Formula & Case & Theory & Remark & Result \\
\hline
Ti(NH2)F adsorbed on N/Ti-terminated TiN(100) & - & RPBE//rev-vdW-DF2 & the same calculation in rev-vdW-DF2 missed its lab check & formation energy ΔE$_{f}$ with respect to solid titanium and gaseous HF, NH$_{3}$ and H$_{2}$ -1.90 eV \\
Ni(cyclo[CCHCHCHCH])(NO) adsorbed on Al/Ni-terminated NiAl(110) & - & optB88-vdW//rev-vdW-DF2 & the same calculation in rev-vdW-DF2 missed its lab check & E$_{form}$ (ref. Ni(s), CH$_{4}$(g), NH$_{3}$(g), H$_{2}$O(g), H$_{2}$(g)) 7.86 eV \\
Ru(acac)(CO)2 adsorbed on Al-terminated RuAl(100) & acac: acetylacetonate & rev-vdW-DF2 & this method missed its lab check & formation energy ΔE$_{f}$ with respect to solid ruthenium and gaseous CH$_{4}$, H$_{2}$O and H$_{2}$ 5.46 eV \\
Cp adsorbed on Si-terminated tetragonal MoSi2(112) & - & r2SCAN+rVV10//rev-vdW-DF2 & the same calculation in rev-vdW-DF2 missed its lab check; the surface itself rearranges & formation energy with CH$_{4}$(g) and H$_{2}$(g) as reference states 5.64 eV \\